[r2SCAN+U] Sn2FeF11 (Ibam, No. 72): fluorine 2p occupation number per atom = 5.6, F 2p-band center vs. VBM (occupied states) = -1.96 eV
[r2SCAN] CeCuSb2 (P4/nmm): cerium 5d occupation number per atom = 2.3, barycentre of the filled part of the Ce 5d band referenced to the Fermi energy = -2.75 eV, cerium 4f occupation number per atom = 1.2, barycentre of the filled part of the Ce 4f band referenced to the Fermi energy = -0.39 eV, copper 3d occupation number per atom = 9.8, barycentre of the filled part of the Cu 3d band referenced to the Fermi energy = -3.12 eV
[r2SCAN] TaBiBaO6 (P-31c, No. 163): tantalum 5d occupation number per atom = 2.3, Ta 5d-band center vs. VBM (occupied states) = -2.96 eV, oxygen 2p occupation number per atom = 5.0, O 2p-band center vs. VBM (occupied states) = -1.59 eV
[r2SCAN] Au2Pd3V2 (P-1, No. 2): vanadium 3d occupation number per atom = 3.8, barycentre of the filled part of the V 3d band referenced to the Fermi energy = -1.70 eV, palladium 4d occupation number per atom = 9.3, barycentre of the filled part of the Pd 4d band referenced to the Fermi energy = -3.08 eV, gold 5d occupation number per atom = 9.7, barycentre of the filled part of the Au 5d band referenced to the Fermi energy = -4.63 eV
[r2SCAN] TaRu2Ge (I4/mmm, No. 139): germanium 4p occupation number per atom = 2.8, barycentre of the filled part of the Ge 4p band referenced to the Fermi energy = -4.95 eV
[r2SCAN] Ti6FeZn (I4/mmm): titanium 3d occupation number per atom = 3.0, barycentre of the filled part of the Ti 3d band referenced to the Fermi energy = -1.30 eV, iron 3d occupation number per atom = 6.9, barycentre of the filled part of the Fe 3d band referenced to the Fermi energy = -1.91 eV, zinc 3d occupation number per atom = 9.9, barycentre of the filled part of the Zn 3d band referenced to the Fermi energy = -7.49 eV
[r2SCAN] Ga2AuPt (C2/m, No. 12): platinum 5d occupation number per atom = 9.0, barycentre of the filled part of the Pt 5d band referenced to the Fermi energy = -3.99 eV, gold 5d occupation number per atom = 9.5, barycentre of the filled part of the Au 5d band referenced to the Fermi energy = -5.36 eV, gallium 4s occupation number per atom = 1.3, barycentre of the filled part of the Ga 4s band referenced to the Fermi energy = -6.54 eV
[r2SCAN] BaTa2Nb2O6 (P4/mmm): barium 5p occupation number per atom = 5.9, barycentre of the filled part of the Ba 5p band referenced to the Fermi energy = -13.87 eV, tantalum 5d occupation number per atom = 3.0, barycentre of the filled part of the Ta 5d band referenced to the Fermi energy = -4.37 eV, niobium 4d occupation number per atom = 3.7, barycentre of the filled part of the Nb 4d band referenced to the Fermi energy = -3.44 eV
[r2SCAN] Ag2NaHCl4 (Fmm2, No. 42): silver 4d occupation number per atom = 9.9, Ag 4d-band center vs. VBM (occupied states) = -2.44 eV, hydrogen 1s occupation number per atom = 0.5, H 1s-band center vs. VBM (occupied states) = -7.24 eV, chlorine 3p occupation number per atom = 5.6, Cl 3p-band center vs. VBM (occupied states) = -3.50 eV
[r2SCAN] La2YPd9 (P4/mmm): palladium 4d occupation number per atom = 9.3, barycentre of the filled part of the Pd 4d band referenced to the Fermi energy = -2.66 eV
[r2SCAN] Tl2PbMnO6 (R3): thallium 6s occupation number per atom = 0.8, Tl 6s-band center vs. VBM (occupied states) = -6.02 eV, thallium 6p occupation number per atom = 0.7, Tl 6p-band center vs. VBM (occupied states) = -3.93 eV, lead 6s occupation number per atom = 1.7, Pb 6s-band center vs. VBM (occupied states) = -5.83 eV
[r2SCAN] LaIrGe2 (Immm): lanthanum 5d occupation number per atom = 2.2, barycentre of the filled part of the La 5d band referenced to the Fermi energy = -2.79 eV, lanthanum 4f occupation number per atom = 0.2, barycentre of the filled part of the La 4f band referenced to the Fermi energy = -1.87 eV, iridium 5d occupation number per atom = 8.0, barycentre of the filled part of the Ir 5d band referenced to the Fermi energy = -2.79 eV
[r2SCAN] InNi2FeN (P4/mmm, No. 123): iron 3d occupation number per atom = 6.7, barycentre of the filled part of the Fe 3d band referenced to the Fermi energy = -2.83 eV, nickel 3d occupation number per atom = 8.8, barycentre of the filled part of the Ni 3d band referenced to the Fermi energy = -2.14 eV, indium 5s occupation number per atom = 1.3, barycentre of the filled part of the In 5s band referenced to the Fermi energy = -7.27 eV
[r2SCAN] MgIn2F4 (C2/c): indium 5s occupation number per atom = 1.6, In 5s-band center vs. VBM (occupied states) = -3.20 eV, indium 5p occupation number per atom = 0.8, In 5p-band center vs. VBM (occupied states) = -4.27 eV, fluorine 2p occupation number per atom = 5.7, F 2p-band center vs. VBM (occupied states) = -5.77 eV
[r2SCAN+U+rVV10] MnCO7S (P21/m, No. 11): manganese 3d occupation number per atom = 4.8, Mn 3d-band center vs. VBM (occupied states) = -4.34 eV, carbon 2p occupation number per atom = 1.4, C 2p-band center vs. VBM (occupied states) = -5.21 eV, sulfur 3p occupation number per atom = 1.2, S 3p-band center vs. VBM (occupied states) = -7.42 eV
[r2SCAN] Mo3Nb4Ti2 (P-3m1, No. 164): titanium 3d occupation number per atom = 2.8, barycentre of the filled part of the Ti 3d band referenced to the Fermi energy = -1.38 eV, niobium 4d occupation number per atom = 4.3, barycentre of the filled part of the Nb 4d band referenced to the Fermi energy = -1.87 eV, molybdenum 4d occupation number per atom = 5.3, barycentre of the filled part of the Mo 4d band referenced to the Fermi energy = -2.04 eV
[r2SCAN] CaFe2O4-type Gd2BaO4: barium 5p occupation number per atom = 5.9, Ba 5p-band center vs. VBM (occupied states) = -10.83 eV, gadolinium 5d occupation number per atom = 1.3, Gd 5d-band center vs. VBM (occupied states) = -1.95 eV, gadolinium 4f occupation number per atom = 7.1, Gd 4f-band center vs. VBM (occupied states) = -2.04 eV
[r2SCAN] YZrAs (I4/mmm): arsenic 4p occupation number per atom = 3.8, barycentre of the filled part of the As 4p band referenced to the Fermi energy = -3.62 eV
[r2SCAN+rVV10] C6H13O3PSe (Cc, No. 9): oxygen 2p occupation number per atom = 4.6, O 2p-band center vs. VBM (occupied states) = -3.75 eV, selenium 4p occupation number per atom = 4.2, Se 4p-band center vs. VBM (occupied states) = -1.65 eV
[r2SCAN] Au2Cu3Sc4 (C2/m, No. 12): scandium 3d occupation number per atom = 1.9, barycentre of the filled part of the Sc 3d band referenced to the Fermi energy = -2.12 eV, copper 3d occupation number per atom = 9.7, barycentre of the filled part of the Cu 3d band referenced to the Fermi energy = -3.24 eV, gold 5d occupation number per atom = 9.6, barycentre of the filled part of the Au 5d band referenced to the Fermi energy = -5.33 eV
[r2SCAN+rVV10] C13H8Br2O (Ccc2, No. 37): bromine 4p occupation number per atom = 5.0, Br 4p-band center vs. VBM (occupied states) = -1.93 eV
[r2SCAN] GaZn3Pd4Ba2 (P-4m2, No. 115): gallium 4s occupation number per atom = 1.5, barycentre of the filled part of the Ga 4s band referenced to the Fermi energy = -6.11 eV, gallium 4p occupation number per atom = 2.4, barycentre of the filled part of the Ga 4p band referenced to the Fermi energy = -2.78 eV
[r2SCAN+rVV10] Y6Ge2Te3Se (C2/m): tellurium 5s occupation number per atom = 1.6, barycentre of the filled part of the Te 5s band referenced to the Fermi energy = -12.44 eV, tellurium 5p occupation number per atom = 4.6, barycentre of the filled part of the Te 5p band referenced to the Fermi energy = -4.08 eV, selenium 4p occupation number per atom = 4.6, barycentre of the filled part of the Se 4p band referenced to the Fermi energy = -4.97 eV
[r2SCAN] Sc4Ni3Cu (P4/mmm): scandium 3d occupation number per atom = 2.0, barycentre of the filled part of the Sc 3d band referenced to the Fermi energy = -2.15 eV, nickel 3d occupation number per atom = 8.9, barycentre of the filled part of the Ni 3d band referenced to the Fermi energy = -2.14 eV, copper 3d occupation number per atom = 9.7, barycentre of the filled part of the Cu 3d band referenced to the Fermi energy = -3.33 eV